Simulation summary

compound, symmetry, system, theory, N(E) within ~0.2 eV of EF [states/eV per atom]
(010)-oriented ZnIrZr2 surface, P2_1/m, film thickness 4.3 Å, SG4, 0.895
Au4Pd4Hf, I4/mmm, -, GGA-PBEsol, 0.241
PtWNb6, I4/mmm, -, r2SCAN+SOC, 0.723
(11-20)-oriented GaV2C surface, R-3m, film thickness 8.7 Å, r²SCAN, 0.660